SCAN predicts that Pd₂AuGaSn in P3m1 has a density of states within about 0.2 eV of the Fermi level of 0.373 states/eV per atom.